| crystal | system | functional | remark | energy of the final configuration relative to an isolated uncharged passivated centre and one H₂ molecule in vacuum [eV] |
|---|---|---|---|---|
| Si dangling bond with two Si and one O back bonds near the Si(001)/HfO₂ interface | 0.6 Å into the Si from interface 2, the lower (001) face of Si against HfO2, total charge 0, reaction: Si-H + H′2 → Si-H′ + HH′ | HISS | one path at one site in one model; the products have a lower arrangement; the same calculation in HSE06 missed its lab check | 0.74 |
| near-interface N dangling bond back-bonded to two Si and one Ga for Si₃N₄ on polar Al₀.₂₅Ga₀.₇₅N faces | 1.1 Å into the amorphous Si3N4 from interface 1, the metal face, (0001), of Al0.25Ga0.75N against Si3N4, total charge 0, reaction: N-H + H′2 → N-H′ + HH′ | RPBE | one path at one site in one model; an end point may not be fully relaxed; not checked against measurements | 2.08 |
| two-Si-backed N dangling-bond trap near Si₃N₄ on polar-face GaN | 2.7 Å into the amorphous Si3N4 from interface 1, the Ga face, (0001), of GaN against Si3N4, total charge 0, reaction: N-H + H′2 → N-H′ + HH′ | HISS | one path at one site in one model; the bonds that change differ from those named; an end point may not be fully relaxed; not checked against measurements | 0.91 |